Computed values

formula; space group; functional; lattice constant a [Å]; lattice constant c [Å]
PtY₂Si₃; P6/mmm; DFT-r2SCAN; 8.100; 4.114